[r2SCAN+rVV10] rhombohedral barium titanate, Cr at the Ti position (Cr_Ti), substituted fraction x = 1/9: net spin magnetic moment per cell = 2 μ_B, largest local magnetic moment (spin contribution) = 1.784 μ_B
[mBEEF] Ba8AuAg3 [R-3m, rhombohedral], neutral Ba vacancy (V_Ba) (next to 3 Ag), 24-atom supercell, referenced to the pure elements (remark: doubtful: it includes the strain energy of another functional's geometry): energy of formation = 1.25 eV
[r²SCAN] BaHf3N4 [P63/mmc, hexagonal], Zr at the Hf position (Zr_Hf) (site 2 of 2), substituted fraction x = 1/18: ΔE_sub = 0.01 eV
[HSE] Pt5Pd3 [R-3m, rhombohedral], Au at the Pd position (Au_Pd), substituted fraction x = 1/12: DOS within ~0.4 eV of E_F = 1.174 states/eV per atom
[r²SCAN] CaCuZnAl [R3m]: a-axis lattice constant = 4.255 Å, unit cell dimension c = 15.35 Å, mass density = 4.058 g/cc, average nearest-neighbor distance ⟨d_NN⟩ = 2.600 Å, closest atom–atom distance = 2.460 Å
[PBEsol+DMFT] cobalt sulfarsenide(010) slab [Pmn21, orthorhombic], 4.5 Å thick film: maximum long-time d-shell magnetic moment in the paramagnetic phase = 0.392 μ_B, largest equal-time local magnetic moment of any d shell = 1.438 μ_B, ratio of the quasiparticle effective mass to the band mass = 1.729
[r²SCAN] WRh3 [P63/mmc], Ga substituting for W, 16.7% Ga: DOS within ~0.4 eV of E_F = 0.680 states/eV per atom
[DFT-LDA] Cd3Zn2S3Se2 [Imm2], (100) surface, 8.1 Å film (remark: doubtful: it includes the strain energy of another functional's geometry): specific surface energy = 0.48 J/m2
[PBEsol+D3(BJ)] Ag2ZnSiS4 [Pc, monoclinic], Cu at the Zn position (Cu_Zn), substituted fraction x = 1/4 (remark: doubtful): net spin magnetic moment per cell = 0.349 μ_B, largest local magnetic moment (spin contribution) = 0.079 μ_B
[r²SCAN] Sc3Ru2Pt [P-3m1, trigonal]: a-axis lattice constant = 4.546 Å, unit cell dimension c = 11.13 Å
[r2SCAN+D3(BJ)] ZrNbSe2Te2 [P2/m], neutral Se vacancy, 24-atom cell, from the pure elements: energy of formation = 2.31 eV
[GGA-PBEsol] Zr2VCo3(10-10) slab [P63/mmc, hexagonal], 13.0 Å thick film: work function = 3.73 eV
[GGA-PBEsol] NaCu3Hg2Ge2S8 [C2, monoclinic]: Na2HgGeS4–Cu2HgGeS4 mixing energy (I-42m endmembers as reference) = 21.01 meV/atom
[GGA-PBEsol] A15 Ti3Pt, Mg at the Pt position (Mg_Pt), substituted fraction x = 1/8: ΔE_sub = 3.59 eV
[HSE] MnCo4Ga5 [P4/mmm], (110) surface, 7.9 Å film: DOS within ~0.2 eV of E_F = 0.266 states/eV per atom, spin polarization near the Fermi level = 11.43 %, largest local magnetic moment (spin contribution) = 4.045 μ_B
[BEEF-vdW] Ni12P5 [P-1, triclinic], neutral Ni vacancy (V_Ni) (12-fold site), P-rich limit, 34-atom supercell (remark: doubtful: it includes the strain energy of another functional's geometry): energy of formation = -0.17 eV